Calculations on the Si_C defect near the polar-face SiO2/4H-SiC interface (SiC side of interface 1 between Si-face 4H-SiC(0001) and SiO2, depth 1.1 Å, site with bonds to 4 Si) with TASK (remark: one site in one model; shallow levels aren't counted) yield a stable charge state across the 4H-SiC band gap of 0.00 e.